InAlP2 (P-4m2), rhodium replacing aluminum; G0W0@r2SCAN + r2SCAN relaxation energies (remark: less sure for a partly filled d or f shell; a lower state may be missing; not converged with the cell's size; not checked against measurements); trap level E_t − E_v (1+/0): 0.67 eV; trap level E_t − E_v (0/1-): 1.26 eV
cubic La2O3, ruthenium interstitial; DD-RSH-CAM; nearest-neighbor Ru-O distance (charge state +5): 1.94 Å; nearest-neighbor Ru-O distance (charge state +4): 1.93 Å; nearest-neighbor Ru-O distance (charge state +3): 2.10 Å; nearest-neighbor Ru-O distance (charge state +2): 2.19 Å; nearest-neighbor Ru-O distance (charge state +1): 2.23 Å; nearest-neighbor Ru-O distance (charge state 0): 2.13 Å
AlN (P63mc), ordered alloy with B on 1 of 8 Al sites, wurtzite structure, neutral Al7BN8 cell of symmetry P3m1, in tension along [0001], other stresses relaxed; r2SCAN (remark: the structure may change to another form before the highest stress); B-N bond length (most elongated bond of this type) under a tensile strain of 19.1%: 3.233 Å; B-N bond length (most elongated bond of this type) under a tensile strain of 20.3%: 3.195 Å; B-N bond length (most elongated bond of this type) under a tensile strain of 21.6%: 3.244 Å
4H-SiC (P63mc), Mg on Si's site next to Sc on Si's site, 4H polytype, charge +1, spin 2, on the hexagonal site of Si and the quasi-cubic site of Si, about Cs symmetry; HSE06 (remark: the ground state is unsure); integrated spin density summed over all C sites: 3.60 electrons; integrated spin density summed over all Mg sites: 0.16 electrons; integrated spin density summed over all Sc sites: 0.13 electrons; integrated spin density summed over all Si sites: 0.11 electrons
Mg/Zr co-doped zinc-blende AlN (12.5% Mg and 12.5% Zr, as fractions of cation sites), zero pressure, one Al36Mg6Zr6N48 SQS; r2SCAN+rVV10 (remark: not checked against measurements); energy relative to the wurtzite-type (B4) structure: 41.2 meV per formula unit
Si, substitutional gold dopant paired with the vanadium interstitial, charge +2, spin 1, about C2v symmetry, nucleus: Si with 4 Si at 2.35 to 2.41 Å and 1 V at 2.75 Å, 2.75 Å from the atom with the most spin; PBEsol on HSE06 geometries (remark: the isotropic part lacks core polarization); ²⁹Si Fermi contact term: -0.75 MHz; b(²⁹Si) (A∥ = a + 2b): -4.99 MHz
α-cristobalite SiO2(101) surface with 4.9 single silanol groups per nm², gain peak (mostly the symmetric C-H stretch of CH3 bonded to C) in the infrared difference spectrum (after less before, reacting groups only, field normal to the surface, 20 cm-1 line width) of the step O-SiMe3* + [AlMe2(OiPr)]2 → O-Al2Me3(OiPr)2* + SiMe4 (earlier: SiMe3(NMe2) binds at O-H and loses NMe2 as HNMe2), cell covering 1.6 square nanometres; r2SCAN+rVV10 (remark: such values missed their lab check in r2SCAN+rVV10; the product may have lower forms); harmonic vibrational wavenumber ν̃: 3022 1/cm
a free-standing (10-10) film of 6 cation layers cut from wurtzite (P63mc) GaN, 2×1 cell, bare, doped with 1 Y for Ga per 33 Å² cell, dopants in the middle layers; LDA on r2SCAN+rVV10 geometries (remark: not checked against measurements); solution energy (taking up rock-salt YN and giving off wurtzite GaN): 1.362 eV per Y; magnitude of the dopant-induced change in the vacuum potential step across the slab: 0.18 eV